Calculated properties

formula; symmetry; case; method; remark; result
an O vacancy with 2 N in place of 2 O beside it near the interface of amorphous SiO2 on amorphous InGaZnO4; -; 0.8 Å into the amorphous InGaZnO4 from interface 1; HSE06 hybrid DFT; "one site in one model; this method missed its lab check"; A_iso(14N) of the atom with the highest spin population, q = +1 19.3 MHz
adsorbed cyclo[CH2CH2CH2CH2CH2CH2CH2CH2] on the Al-terminated θ-CuAl2(001) surface; -; -; rev-vdW-DF2; this method missed its lab check; "surface binding energy of the adsorbate, Eb (negative if bound) -0.55 eV; formation energy (reference species: CH4(g), H2(g)) 4.92 eV"
c-indium oxide; -; Mg interstitial (Mg_{i}), defects of charge +2 at 1 × 10²⁰ cm⁻³, no scattering by free electrons or holes; HSE06 (partly with r2SCAN force constants) + T-matrix and Boltzmann transport; "the same calculation in r2SCAN missed its lab check on dopants that give free carriers; the defect's scattering is probably a little low"; "300 K lattice thermal conductivity with phonon MFPs boundary-limited to 20 nm 3.30 W/m-K; 300 K lattice thermal conductivity with phonon MFPs boundary-limited to 100 nm 5.25 W/m-K; 300 K lattice thermal conductivity with phonon MFPs boundary-limited to 1000 nm 8.72 W/m-K"
amorphous 1:3:6 indium-gallium-zinc oxide; -; "In atom (neighbours O at 2.06, 2.11, 2.13, 2.18 and 2.22 Å; nearest metal Zn at 2.99 Å; 3.53 Å from the defect) at an O vacancy (charge +1; the missing O was bonded to 3 In and 1 Zn; nearest metals In at 2.3 Å, Zn at 2.5 Å, In at 2.5 Å, In at 2.6 Å and In at 3.0 Å)"; r2SCAN meta-GGA; "not checked against measurements; a learned potential made the glass; it may ionize in a larger cell; this method's Ga and In couplings were 30 to 70% too small in two measured radicals; the isotropic part lacks core polarization; this form is never the stable one in HSE06"; "isotropic hyperfine constant A_iso of ¹¹⁵In 123 MHz; principal value of A(¹¹⁵In) with the smallest magnitude 121 MHz; ¹¹⁵In hyperfine coupling tensor principal component (intermediate in magnitude) 122 MHz; ¹¹⁵In hyperfine interaction along the principal axis of strongest coupling 125 MHz"
Ni2PSn; Pnma, #62; r2SCAN-relaxed structure, b < c < a; r2SCAN + Boltzmann transport with a constant mean free path; "this method missed its lab check; so anisotropic that a polycrystal's value can lie far from the mean"; "initial slope dρ_H/dB of the ordinary Hall resistivity for B ∥ a at 295 K (negative if electron-like) 4.08 ×10⁻¹⁰ m³/C; low-field Hall coefficient R0 for H ∥ b at T = 295 K -1.28 ×10⁻¹⁰ m³/C; ordinary part of the weak-field Hall coefficient at 295 K for H//c (RH < 0 if electron-like) 1.14 ×10⁻¹⁰ m³/C; direction-averaged initial slope dρ_H/dB of the ordinary Hall resistivity at 295 K (negative if electron-like) 1.32 ×10⁻¹⁰ m³/C"
amorphous 2:1:1 indium-gallium-zinc oxide; -; "Ga atom (with a share of the trapped electrons; neighbours O at 1.86, 1.91 and 1.97 Å; nearest metal Ga at 2.63 Å; 1.52 Å from the defect) at an O vacancy (charge 0; the missing O was bonded to 2 Ga and 1 Zn; nearest metals Ga at 1.4 Å, Ga at 1.5 Å, Zn at 2.1 Å, Ga at 2.8 Å and Ga at 3.7 Å)"; r2SCAN meta-GGA; "such values missed their lab check; a learned potential made the glass; the sign means little, as η is near 1"; "⁷¹Ga quadrupole coupling constant (C_Q) 18.3 MHz; asymmetry parameter η of the electric field gradient tensor 0.93"
clean (001) surface of C54-TiSi2; -; (1,3-cyclohexadiene)(p-cymene)ruthenium adsorbed, surface cell area 1.57 nm²; rev-vdW-DF2//r2SCAN+rVV10; "not checked against measurements; the adsorbed molecule has a nearly broken bond; the slab has a lower form"; adsorption energy for molecular (undissociated) adsorption, negative if favourable -2.87 eV
wurtzite Al0.67Sc0.33N with La on 16.7% of the cation sites; -; (0001) film at +1% biaxial strain, one quasi-random Al24Sc16La8N48 cell; DFT-LDA; the same calculation in r2SCAN+rVV10 missed its lab check; "high-frequency relative permittivity ε∞ perpendicular to c 6.41; out-of-plane optical dielectric constant (parallel to c) 6.59"
hydroxylated α-cristobalite SiO2(101) with 4.9 single silanols per nm²; -; "reaction O-MoCl4* + H2O → O-MoCl3(OH)* + HCl (co-reactant's ligand exchange; following O-H* + MoCl5 → O-MoCl4* + HCl; the grafted Mo is bonded to one O of the surface), 1.63 nm² supercell"; transition-state theory on r2SCAN+rVV10; "this method missed its lab check on barriers; a lower path may exist; the products lie above the transition state"; "log₁₀ of the rate of crossing the barrier from the gas, per free site, in s⁻¹, at p = 1 Torr and T = 200 °C 2.7; log₁₀ of the rate of crossing the barrier from the gas, per free site, in s⁻¹, at p = 1 Torr and T = 300 °C 2.4; log₁₀ of the rate of crossing the barrier from the gas, per free site, in s⁻¹, at p = 1 Torr and T = 400 °C 2.2; log10[k(100 °C)/s⁻¹], starting from the adsorbed state 0.5; log10[k(200 °C)/s⁻¹], starting from the adsorbed state 3.0; log10[k(300 °C)/s⁻¹], starting from the adsorbed state 4.6"
bare Ru(0001) surface against a hydroxylated ZrO2(-111) surface of the monoclinic phase, with 4.5 bridging OH per nm²; -; "initial uptake of tricarbonyl(trimethylenemethane)ruthenium after the inhibitor trimethoxy(propyl)silane (100 Pa; a layer with a one-molecule gap in each cell wherever it stays), precursor partial pressure 10 Pa"; transition-state theory on r2SCAN+rVV10 (no better than guessing on published processes); "this method missed its lab check on sticking probabilities; first steps on ideal surfaces, not a film's selectivity; the limits are for a further step that takes 1 s or no time; this approach missed its lab check on selectivity; uptake on Ru(0001) may be too high; uptake on ZrO2 may be too low"; "lower limit of log10 of the uptake-rate ratio Ru(0001)/ZrO2 at 150 °C 0.0; lower limit of log10 of the uptake-rate ratio Ru(0001)/ZrO2 at 250 °C 6.0; lower limit of log10 of the uptake-rate ratio Ru(0001)/ZrO2 at 350 °C 5.7; upper end of the range of log10(rate on Ru(0001) / rate on ZrO2) for uptake at 150 °C 14.0; upper end of the range of log10(rate on Ru(0001) / rate on ZrO2) for uptake at 250 °C 12.8; upper end of the range of log10(rate on Ru(0001) / rate on ZrO2) for uptake at 350 °C 11.5"
YZn5; P6/mmm, #191; geometry optimized at the r²SCAN level; r2SCAN+SOC; -; "a-axis ρ₀λ figure of merit in the constant-mean-free-path approximation 14.5 ×10⁻¹⁶ Ω m²; (ρ₀λ)_c, constant mean free path 13.0 ×10⁻¹⁶ Ω m²; ρ×λ figure of merit (constant mean free path, from the isotropic average of the conductivity tensor) 14.0 ×10⁻¹⁶ Ω m²"
Ru(0001) clean surface; -; "reaction NMe2* → NMe* + CH3* (ligand's decomposition on a metal; following HNMe2 → NMe2* + H), 1.01 nm² supercell"; r2SCAN+rVV10; not checked against measurements; "reaction energy -1.01 eV; best-site reaction energy to the product, among the sites sampled -1.09 eV"
wurtzite BeO; P63mc; vacancy of O next to a vacancy of O, charge 0, atom: O with 4 Be at 1.64 to 1.66 Å, 2.7 Å from the defect; PBEsol ΔSCF on r2SCAN geometries; such values missed their lab check; change in oxygen 1s binding energy from its perfect-crystal value -0.13 eV
hydroxylated α-Al2O3(0001) surface with 15.3 bridging OH groups per nm²; -; "band of the Al-O stretch of OH bonded to two Al (the lower in wavenumber of 2 such; 2 modes per cell) at the reacting site after the step O-H* + MoOCl4 → O-MoOCl3* + HCl, 1.4 nm² surface cell"; r2SCAN+rVV10; "not checked against measurements; the product may have lower forms; less sure, as it couples to atoms that were held"; IR intensity per cell with the field normal to the surface 4.7 km/mol
B2ReTi2; P4/mbm, #127; geometry optimized at the r²SCAN level; DFT (PBEsol); -; "a-axis ρ₀λ figure of merit in the constant-mean-free-path approximation 28.9 ×10⁻¹⁶ Ω m²; (ρ₀λ)_c, constant mean free path 10.3 ×10⁻¹⁶ Ω m²; ρ×λ figure of merit (constant mean free path, from the isotropic average of the conductivity tensor) 18.0 ×10⁻¹⁶ Ω m²"
an isolated pair of neutral He and Os atoms; -; lowest electronic state found, relative to the separate atoms; scalar-relativistic LDA; "not checked against measurements; lacks spin-orbit coupling, which matters here"; "two-body interaction energy at 1.2 Å separation 4.964 eV; two-body interaction energy at 1.3 Å separation 2.651 eV; two-body interaction energy at 1.4 Å separation 1.430 eV; two-body interaction energy at 1.5 Å separation 0.862 eV; two-body interaction energy at 1.6 Å separation 0.667 eV; two-body interaction energy at 1.8 Å separation 0.604 eV"
(2×1)-reconstructed Si(100) surface with each dimer atom capped by a single F; -; "etch step (*Si)2CF2 + HF(g) → (*Si)CHF2 + *SiF (HF breaking the C-Si back bond; once the site has reacted with 1 F2; C in place of the reacting Si atom), cell area 1.18 nm²"; HSE06-D3(BJ)//r2SCAN+rVV10; not checked against measurements; "adsorption energy E_ads before reaction (negative = exothermic) -0.23 eV; ΔE_rxn from isolated reactants to product -1.11 eV"
clean Rh(111) surface; -; "O atom (bonded to H and C, and to Rh of the surface; donating an H bond to O) of intact adsorbed hexafluoroacetylacetone (enol), adsorbed at an areal density of 1.01/nm²"; PBEsol ΔSCF on r2SCAN+rVV10 geometries; not checked against measurements; core-level O 1s binding-energy shift (relative to O bonded to H and C in gaseous Hhfac, after adding the adsorbate-free surface's work function) -2.78 eV
a-Si:H with C_H = 10 at.% (simulation cell: H12Si108); -; reaction Si-Si + HF → Si-F + H-Si of one molecule with one Si-Si bond, site-averaged over 2 representative bonds; PBE0-D3(BJ) on r2SCAN+rVV10 geometries; "barely checked against measurements; a learned potential made the glass; probably about 0.2 eV too low, to judge by coupled cluster on molecules; many such bonds gave no path"; activation energy relative to the molecule's lowest-energy state next to the bond 0.81 eV
the aqueous cleavage of the Ga-P bond of Ga(OH)2(H2O)-PH2 (a cluster model of GaP) by water; -; 4 further explicit waters, in pure water, hydrolysis; ωB97M-V/SMD//B3LYP-D4; "this method missed its lab check; the metal has fewer neighbors than in many solids, so may react far more easily than its film; the metal may hold too few waters; ωB97M-V's barriers on metals are below measured ones"; "gas-phase electronic energy term in the Gibbs free energy barrier ΔG‡ at 25 °C 104.2 kJ mol⁻¹; continuum solvation contribution to ΔG‡ at 25 °C -19.7 kJ mol⁻¹; ZPE contribution to ΔG‡ at 25 °C -12.6 kJ mol⁻¹; ΔH‡_thermal (25 °C, excl. ZPE) -2.0 kJ mol⁻¹; entropic component of the activation free energy (−TΔS, 25 °C) 4.9 kJ mol⁻¹"
Al(CH3)3Cl(a) + WCl4(a) → Al(CH3)2Cl(a) + W(CH3)Cl4(a) on a W(110) surface; -; -; r2SCAN+rVV10//rev-vdW-DF2; "this method puts whole depositions too far uphill; a bond is so stretched that an adsorbate may be little more than its pieces"; reaction energy relative to isolated adsorbed species, without coadsorbate interactions 0.45 eV
product complex of the gas-phase reaction Si(OCH3)3(CH2CH2CH3) + Si(NH2)4 → Si(NH2)3(NHSi(OCH3)2(CH2CH2CH3)) + CH3OH; -; "singlet; second reactant: a molecular model of an amino group; surface modeled: silicon nitride"; PW6B95-D3(BJ)//ωB97X-D3(BJ); not checked against measurements; relative enthalpy ΔH at 298 K (isolated reactants taken as zero) -1.9 kJ mol⁻¹
GaN in the flat-layer P6_3/mmc-type hexagonal structure (planarity imposed), 8.33% of cation sites occupied by Y; -; zero stress, one Ga44Y4N48 special quasirandom structure (SQS); r2SCAN+rVV10; -; "mean net Bader charge of Ga 1.69 e; mean net Bader charge of Y 2.00 e; mean net Bader charge of N -1.71 e"
amorphous indium gallium oxide with an atomic In:Ga ratio of 3:1; -; "O atom (bonded to 3 In and 1 Ga; 2.75 Å from the defect) at an O vacancy (charge 0; the missing O was bonded to 2 In and 1 Ga; nearest metals Ga at 1.6 Å, In at 2.2 Å, In at 2.6 Å, Ga at 3.0 Å and In at 3.6 Å)"; HSE06 on r2SCAN geometries; "such values missed their lab check; a learned potential made the glass; the sign means little, as η is near 1"; ¹⁷O quadrupole coupling constant (C_Q) -2.57 MHz
anatase-phase TiO2 with 2 Al substituted for Ti and 1 O atom removed in a cell of 8 formula units; -; lowest arrangement found, (001) film at 0% biaxial strain, space group P-1; r2SCAN+rVV10; "not checked against measurements; the anatase cell is partly reconstructed"; "strain energy referenced to the fully relaxed, stress-free cell 0.0 meV per formula unit; mean of the two in-plane principal stresses (tension taken as positive) 0.0 GPa"
aqueous cleavage of the Sn-O bond of Sn(OH)3-OSn(OH)2CH3 (a cluster model of a tin-oxo resist) by acid hydrolysis with H3O⁺; -; hydrolysis reaction, 3 additional explicit waters, etchant concentration 1 mol/L; ωB97M-V/SMD//B3LYP-D4; "this method missed its lab check; the metal has fewer neighbors than in many solids, so may react far more easily than its film; the metal may hold too few waters; ωB97M-V's barriers on metals are below measured ones; forms with a further bridge, which can be much lower, were left out"; "gas-phase electronic energy term in the Gibbs free energy barrier ΔG‡ at 25 °C 19.4 kJ mol⁻¹; continuum solvation contribution to ΔG‡ at 25 °C 43.1 kJ mol⁻¹; ZPE contribution to ΔG‡ at 25 °C -1.8 kJ mol⁻¹; ΔH‡_thermal (25 °C, excl. ZPE) -0.8 kJ mol⁻¹; entropic component of the activation free energy (−TΔS, 25 °C) 0.2 kJ mol⁻¹"
glassy HfO2; -; one Ne atom, at the bottleneck of one simulation cell, within a ring of 4 Hf and 4 O, centered 1.37 Å from the nearest atom of the unperturbed glass, shortest contact Ne···O 2.12 Å; PBE0-D3(BJ) on r2SCAN+rVV10 geometries; "not checked against measurements; a learned potential made the glass; bonds of the glass change"; "permeation barrier (highest point on the lowest-barrier path through the glass, relative to the free gas) 3.81 eV; ETS − E_min for diffusion (TS: highest point of the easiest path through the glass, min: lowest-energy site) 2.96 eV"
acid hydrolysis of the Si–C bond in the low-k organosilicate cluster model Si(CH3)3-CH3 by aqueous H3O⁺; -; microsolvated by 3 additional H2O, c(etchant) = 1 mol/L, dissociative path; ωB97M-V/SMD//B3LYP-D4; "this method missed its lab check; probably too high, as the hydronium must stay beside the bond"; "ΔGRC relative to isolated reactants (T = 25 °C) 32.2 kJ mol⁻¹; Gibbs energy of the first transition state relative to the separated reactants (Si-C breaks and H transfer, 25 °C) 155.8 kJ/mol; ΔG(intermediate) vs. separated reactants (bond broken, site left vacant, 25 °C) 127.5 kJ mol⁻¹; ΔG‡ of TS2 (Si–O bond making with H transfer, 25 °C) measured from the separated reactants 133.0 kJ mol⁻¹; relative free energy of the product complex (PC) at 25 °C, with the sum of the isolated reactants set to zero -55.0 kJ mol⁻¹"
isolated slab with 6 metal-atom layers built from bulk P21/c Hf0.5Zr0.5O2 in the (001) orientation; -; clean slab, Hf planes alternating with Zr planes, in-plane lattice optimized, areas referred to the as-cut slab; HSE06 on r2SCAN+rVV10 geometries; "not checked against measurements; the film left that phase as it relaxed, and what it became depends on the search"; "surface excess energy per unit area relative to the parent crystal, averaged over both sides 1.050 J m⁻²; energy with respect to the bulk monoclinic (P21/c) phase 290.6 meV per cation; abs. face-to-face vacuum-level offset 0.00 eV"
CF2 on clean Cu2O(111); -; coverage 0.81 per nm², reacted: split into CF (on Cu and O) and F (on Cu), 1 C-F bond opened; r2SCAN+rVV10; "not checked against measurements; other products may be lower"; reactive adsorption energy relative to the gas-phase molecule (negative = exothermic) -3.14 eV
CF2 adsorbed on bare cubic TaN(100), distorted; -; coverage 0.65 per nm², reacted: split into C (on N and Ta) and 2 × F (on Ta), 2 C-F bonds opened; r2SCAN+rVV10; "this method missed its lab check; the thin slab distorts; the surface is metastable, as it has a lower form; other products may be lower"; reactive adsorption energy relative to the gas-phase molecule (negative = exothermic) -7.84 eV
sandwich of non-crystalline ZrO2 between TiN(001) slabs (oxygen content raised by 5.2 atoms per nm²); -; "Ti atom (bonded to 2 O at 1.92 to 2.00 Å and 4 N at 2.10 to 2.29 Å; 0.6 Å outside the electrode's outer plane) in a stack"; r2SCAN meta-GGA; one small model of the interface; ground-state atoms-in-molecules (AIM) charge on Ti 2.11 e